Pb2SnTiO6 (Fm-3m), at 3 GPa; HSE06; calculated minimum vertical band gap: 4.270 eV
Ru4GeSi3 (R3), -1.5% biaxial strain in the (0001) plane; r2SCAN+rVV10; calculated minimum vertical band gap: 0.303 eV
Zr3Si3N8 (C2); GLLB-SC; calculated minimum vertical band gap: 3.361 eV
Ba2ZrTiO6 (P4/mmm, No. 123), uniaxial [001] strain of -2%; HSE06; calculated minimum vertical band gap: 3.844 eV